Computed values

formula, system, method, remark, result
"initially bare monoclinic HfO2(-111), then modified (O replaced by 2 F: 3.1 per nm²)", "recoil ejection of Hf from the surface, kick along the outward normal to the Hf atom, which has 4 Hf-O and 3 Hf-F bonds to the surface and lies 1.78 Å below the highest atom, 1.31 nm² cell at 0 K, one trajectory after a recoil of 23.71 eV, the departing fragment being the kicked atoms with any ligands that hung on them, less any that have broken away", r²SCAN molecular dynamics, -, maximum decelerating force on the outgoing fragment 7.75 eV/Å; rise of the departing fragment at the greatest force 2.11 Å
monoclinic ZrO₂, "complex formed by a Si dopant on a Zr site and a C dopant on an O site, charge +3, spin 1/2, on the O site with 3 Zr at a mean 2.09 Å, about C1 symmetry, nucleus: O with 1 C at 1.33 Å and 2 Zr at 2.13 to 2.35 Å, 1.33 Å from the atom with the most spin", HSE06, -, p-orbital spin population in the atom's PAW sphere 0.090 electrons
densified a-SiO₂, "reaction Si-O + NH3 → Si-NH2 + H-O of one molecule with one Si-O bond, mean over 3 typical bonds", r²SCAN on r²SCAN+rVV10 geometries, the same calculation in r2SCAN+rVV10 missed its lab check on reaction energies; the glass is a bond-switching model; at some sites the attacked bond doesn't fully break, E(product) − E(empty glass) − E(free molecule) 1.62 eV
interstitial Fe in amorphous Si₃N₄, "charge +2, Fermi level at mid-gap, mean over cells' lowest sites", DD-PBE0 on r²SCAN geometries, not checked against measurements; a learned potential made the glass; the guest binds to a flaw of the glass in some cells, solution energy relative to a free iron atom -2.52 eV